Calculated properties

RuSe₂ (Pnnm), (100) surface, 12.3-Å-thick slab
functional: PBEsol
remark: doubtful: it includes the strain energy of another functional's geometry
surface formation energy: 1.7 J m-2

HfTiSi₂ (Pmc2₁), (010) surface, 15.4-Å-thick slab
functional: LDA
remark: doubtful: it includes the strain energy of another functional's geometry
surface formation energy: 2.9 J m-2